Simulation summary

DFT-r2SCAN gives the fluorine interstitial in Pt (space group Fm$\bar{3}$m) (lowest-energy site, F coordinated by 4 Pt) (remark: run without spin, though r2SCAN would give the crystal moments) an energy quantum of the softest of the three localised fluorine vibrations with the host held fixed of 41 meV, a second-lowest of the three local vibrational mode energies of F (host atoms fixed) of 41 meV and a vibrational quantum hν of F in a rigid host (stiffest of three modes) of 41 meV. DFT-r2SCAN gives F migration by the interstitial mechanism in NbAl3 (space group I4/mmm) (at the highest saddle for diffusion within the (001) plane, F next to 2 Al) a lower F vibrational frequency ħω normal to the jump path in a rigid host lattice of 15 meV and a ħω of F (stiffer of two modes perpendicular to the path, fixed host) of 77 meV.